Computed values

With HSE06@PBE, we obtain for the (100) face of orthorhombic Ag2GeS3 (space group Cmc21) (film thickness 17.5 Å) a CBM depth below vacuum of 4.41 eV.

With r2SCAN+rVV10, we obtain for a neutral Ge vacancy (4-fold site) in Ge3Si3N8 (space group Imm2) (28-atom cell, from the pure elements) (remark: doubtful: it includes the strain energy of another functional's geometry) a formation enthalpy of 8.51 eV.

With DFT (PBEsol), we obtain for ScAlO3 (space group C2/m) a mean bond length at the Sc site for 6-fold coordination of 2.112 Å.

Calculations on the (100) face of orthorhombic Cd3SSeTe (space group Imm2) (film thickness 8.9 Å) with PBE0@PBE yield a CBM depth below vacuum of 3.78 eV.

Calculations on tetragonal Ni2YGe2 (space group I4/mmm) with DFT-LDA yield a density of states N(E) averaged over approximately E_F ± 0.2 eV of 0.671 states/eV per atom.

With DFT (PBE), we obtain for monoclinic AlGa3N4 (space group Pm) a lattice parameter a of 5.194 Å, a lattice constant b of 3.195 Å, a lattice parameter c of 5.532 Å and an interaxial angle β in the conventional cell of 90.04 degrees.

Measurements on SiO2 (amorphous) find an ionisation energy of 9.4 eV. With DFT (PBEsol), we obtain for the (100) face of monoclinic silica (space group P21) (film thickness 13.1 Å) a VBM depth below vacuum of 6.51 eV.

Calculations on monoclinic NiPtGeSi (space group P21/m) with DFT (PBEsol) yield a minimum nearest-neighbour distance of 2.341 Å.